With r2SCAN, we obtain for trigonal ScGa3Al2 (P-3m1) (remark: doubtful) a direction-averaged Drude plasma frequency of 4.368 eV, an unscreened plasma energy in the basal plane of 4.844 eV, a ρ0λ averaged over transport directions of 24.72 10⁻¹⁶ Ω m² and a ρλ along the c-axis of 36.42 10⁻¹⁶ Ω m².
Calculations on cubic Lu4O (Pm-3m) with r2SCAN yield a direction-averaged Drude plasma frequency of 3.889 eV and a ρ0λ averaged over transport directions of 10.94 10⁻¹⁶ Ω m².
With PBEsol, we obtain for cubic Be5Zn (F-43m) a direction-averaged Drude plasma frequency of 4.879 eV, a ρ0λ averaged over transport directions of 18.36 10⁻¹⁶ Ω m², an isotropic Poisson ratio (VRH) of 0.156, a vL (polycrystal) of 8.742 km/s, a transverse elastic wave velocity in the polycrystal of 5.580 km/s and a ΘD (elastic) of 881.6 K.
With r2SCAN, we obtain for tetragonal MgLaRhSi2 (I-4m2) (remark: doubtful) a direction-averaged Drude plasma frequency of 3.457 eV and an unscreened plasma energy in the basal plane of 3.436 eV.
Calculations on Ba3In2Zn (P4/mmm) with r2SCAN yield a direction-averaged Drude plasma frequency of 3.946 eV.
With r2SCAN, we obtain for tetragonal PdRh2Zn (I-4m2) (remark: doubtful) a direction-averaged Drude plasma frequency of 3.564 eV, an unscreened plasma energy in the basal plane of 3.976 eV and a ρλ along the c-axis of 22.32 10⁻¹⁶ Ω m².
With PBEsol, we obtain for tetragonal Sc3Ru2Ir (P4/mmm) (on the lattice of Sc3Ru2Ni) (remark: doubtful) a direction-averaged Drude plasma frequency of 6.502 eV and an unscreened plasma energy in the basal plane of 6.465 eV.
Calculations on hexagonal BaCuGa (P-6m2) (on the lattice of BaPdGa) with r2SCAN (remark: doubtful) yield a direction-averaged Drude plasma frequency of 4.125 eV and an unscreened plasma energy in the basal plane of 4.262 eV.
Calculations on Y2TaNbSi2 (P-4m2) with PBEsol yield a direction-averaged Drude plasma frequency of 3.272 eV, an unscreened plasma energy in the basal plane of 3.178 eV, an intraband plasma frequency ωp (E ∥ c) of 3.453 eV, a ρ0λ averaged over transport directions of 13.70 10⁻¹⁶ Ω m², an ab-plane ρ × λ of 13.56 10⁻¹⁶ Ω m² and a ρλ along the c-axis of 13.99 10⁻¹⁶ Ω m².
With PBEsol, we obtain for hexagonal TiAu5 (P-62m) (on the lattice of ScAu5) a direction-averaged Drude plasma frequency of 4.215 eV, an unscreened plasma energy in the basal plane of 3.950 eV, an intraband plasma frequency ωp (E ∥ c) of 4.701 eV, a ρ0λ averaged over transport directions of 11.94 10⁻¹⁶ Ω m², an ab-plane ρ × λ of 15.29 10⁻¹⁶ Ω m² and a ρλ along the c-axis of 8.305 10⁻¹⁶ Ω m².
Calculations on orthorhombic LaZrC (Pmmn) with r2SCAN (remark: doubtful) yield a direction-averaged Drude plasma frequency of 3.000 eV.
With r2SCAN, we obtain for tetragonal Mg4CuZn (I422) a direction-averaged Drude plasma frequency of 6.701 eV, an unscreened plasma energy in the basal plane of 6.822 eV, an intraband plasma frequency ωp (E ∥ c) of 6.451 eV, a ρ0λ averaged over transport directions of 11.84 10⁻¹⁶ Ω m², an ab-plane ρ × λ of 11.49 10⁻¹⁶ Ω m² and a ρλ along the c-axis of 12.60 10⁻¹⁶ Ω m².
With PBEsol, we obtain for trigonal ZrNi2As2 (P-3m1) a direction-averaged Drude plasma frequency of 4.859 eV, an unscreened plasma energy in the basal plane of 4.791 eV, an intraband plasma frequency ωp (E ∥ c) of 4.994 eV, a ρ0λ averaged over transport directions of 10.32 10⁻¹⁶ Ω m², an ab-plane ρ × λ of 10.69 10⁻¹⁶ Ω m² and a ρλ along the c-axis of 9.643 10⁻¹⁶ Ω m².
Calculations on Cu2Ni2AsP (P4mm) with PBEsol yield a direction-averaged Drude plasma frequency of 5.514 eV, an unscreened plasma energy in the basal plane of 5.637 eV, an intraband plasma frequency ωp (E ∥ c) of 5.260 eV, a ρ0λ averaged over transport directions of 8.008 10⁻¹⁶ Ω m², an ab-plane ρ × λ of 7.564 10⁻¹⁶ Ω m² and a ρλ along the c-axis of 9.074 10⁻¹⁶ Ω m².
With r2SCAN, we obtain for rhombohedral BaGe2 (R-3m) (on the lattice of SrGe2) (remark: doubtful: two programs disagree under PBEsol) a direction-averaged Drude plasma frequency of 1.547 eV, an unscreened plasma energy in the basal plane of 1.455 eV, a ρ0λ averaged over transport directions of 86.50 10⁻¹⁶ Ω m² and an ab-plane ρ × λ of 91.16 10⁻¹⁶ Ω m².
With PBEsol, we obtain for tetragonal HfZrSi2As2 (P4mm) (on the lattice of HfZrGe2As2) a direction-averaged Drude plasma frequency of 4.877 eV, an unscreened plasma energy in the basal plane of 5.683 eV, an intraband plasma frequency ωp (E ∥ c) of 2.600 eV, a ρ0λ averaged over transport directions of 15.10 10⁻¹⁶ Ω m², an ab-plane ρ × λ of 11.27 10⁻¹⁶ Ω m² and a ρλ along the c-axis of 47.06 10⁻¹⁶ Ω m².